Calculated properties

* Ca2Pt2In (C2/c, no. 15), (100) in-plane biaxial strain of +1.5%, no out-of-plane cell relaxation: r²SCAN+SOC calculated electronic band gap 0.00 eV
* ordered GeSe0.5Te0.5 (Cm, no. 8), biaxial ε∥ = +1.5%, (001) plane: DFT-LDA E(ε) − E(0) 2.559 meV/atom, average in-plane stress (tensile positive) 1.223 GPa
* Al6Se5S (P3m1): rev-vdW-DF2 (remark: without LO-TO splitting) highest-frequency Γ mode without LO–TO splitting 457 cm^-1
* Ru3Pt2Ag (Cm, no. 8), biaxial ε∥ = +0.5%, (001) plane: DFT (r2SCAN) first-shell Pt bond distance (max.) 2.849 Å, strain perpendicular to the (001) plane -0.353 %